{"formula": "HfZr2Au", "sg": "P4/mmm", "xc": "r2SCAN meta-GGA", "bandwidth of hyperbolic dispersion [eV]": 0.00, "interband ε2 averaged over 800–2500 nm": 44}
{"formula": "Y3S4", "sg": "C2/m", "xc": "r2SCAN meta-GGA", "bandwidth of hyperbolic dispersion [eV]": 0.15, "interband ε2 averaged over 800–2500 nm": 3.5}
{"formula": "orthorhombic NiTiHf", "sg": "Cmcm", "xc": "r2SCAN meta-GGA", "bandwidth of hyperbolic dispersion [eV]": 0.00, "interband ε2 averaged over 800–2500 nm": 41}
{"formula": "tetragonal Ag5MgSc4", "sg": "P4/mmm", "xc": "r2SCAN meta-GGA", "bandwidth of hyperbolic dispersion [eV]": 0.00, "interband ε2 averaged over 800–2500 nm": 20}